pristine Mo(110), band of the Si-C stretch of CH3 bonded to Si (one mode per cell) at the reacting site after the step SiMe3(NMe2) → SiMe3* + NMe2*, 1.1 nm² surface cell by rev-vdW-DF2 (remark: not checked against measurements; the product may have lower forms) -> infrared intensity (per cell, field normal to the surface) 2.1 km/mol
second intermediate in the aqueous cleavage of the Si-O bond of Si(OSiH3)(OH)F-OSiH3 (a cluster model of SiO2) by HF with HCl, 3 further explicit waters, etchant at 1 mol/L, its parts already together, associative path; at this point: adduct by B3LYP-D4/C-PCM -> Si-O distance (bond to the leaving group) 1.867 Å
bare Co(0001) surface, C atom (bonded to 3 H and C) of intact adsorbed butanal, coverage 1.19 × 10¹⁴ cm⁻² by r2SCAN ΔSCF on r2SCAN+rVV10 geometries (remark: not checked against measurements; the hole is probably overscreened in this small cell; a charge-transfer final state, so the main line may lie higher) -> core-level C 1s binding-energy shift (relative to C bonded to 3 H and C in gaseous butanal, after adding the adsorbate-free surface's work function) -0.34 eV, final-state (screening) part of the C 1s shift (relative to C bonded to 3 H and C in gaseous butanal, after adding the adsorbate-free surface's work function) -1.08 eV
Si–N bond cleavage in the silicon nitride cluster model Si(NHSiH3)2(OH)-NHSiH3 by HF with H3PO4 in aqueous solution, reactants plus 3 explicit H2O, preformed etchant complex conc. 1 M, associative mechanism by PBE0-D3(BJ)/SMD//B3LYP-D4 (remark: this method missed its lab check) -> Gibbs energy of the second intermediate relative to the separated reactants (adduct, 25 °C) 6.0 kJ/mol
bare Ge(100), with buckled dimers (p(2×2)), band of the C-H stretch of CH3 bonded to N (the higher in wavenumber of 2 such; 2 modes per cell) at the reacting site after the step SiMe3(NMe2) → SiMe3* + NMe2*, 1.3 nm² cell by GGA-PBEsol (remark: the product may have lower forms) -> harmonic wavenumber (intensity-weighted mean) 2923 cm-1
cleavage of the Si–O bond in Si(CH3)(OH)2-OSiH3, a molecular model of low-k organosilicate glass, by aqueous H3PO4, associative pathway, 6 additional explicit waters, etchant concentration 1 mol/L by ωB97M-V/C-PCM//B3LYP-D4 (remark: this method missed its lab check; the change with temperature is unreliable) -> log10 of the Eyring rate per bond in s⁻¹ (80 °C, 1 mol/L of etchant) -0.1, log10 of the Eyring rate per bond in s⁻¹ (160 °C, 1 mol/L of etchant) 0.4
a-InGaZnO (In:Ga:Zn = 1:1:4), O atom (bonded to 1 In and 3 Zn at 1.95 to 2.48 Å), sample 6, generated by quenching, no defect introduced by r²SCAN (remark: such values missed their lab check; a learned potential made the glass) -> quadrupole coupling C_Q of ¹⁷O -1.78 MHz, field-gradient asymmetry η 0.42
adsorbed In monomer at a type-B step (triangular microfacet) on Pt(111) by GGA-PBEsol -> energy at the step's foot relative to the terrace -0.629 eV